Computed values

1. C26H32N2O13 (C2, monoclinic): r²SCAN+rVV10 number of 2p electrons per nitrogen atom in filled states 3.6, band center ε_2p − E_VBM of occupied N states -5.64 eV